DFT results

When the net deposition reaction TiCl₄ (g) + 8 SiH₃Cl (g) -> TiSi₂ (s) + 6 SiH₂Cl₂ (g) + 6 H₂ (g) is calculated with ωB97M-V with measured sublimation enthalpies and rev-vdW-DF2's formation energy of the solid (remark: this method missed its lab check), the reaction enthalpy at 298 K is -1.85 eV.